First-principles data

1. gaseous W(SiH3)(OH)F4: ωB97X-D3(BJ) permanent electric dipole moment (μ) 3.04 D
2. trisilylamine adsorbed on bare Ir(111), coverage 0.98 per nm², reacted: split into Si3NH3 (on Ir) and 6 × H (on Ir), 6 Si-H bonds opened: rev-vdW-DF2 shortest bond from adsorbate Si to surface Ir 2.33 Å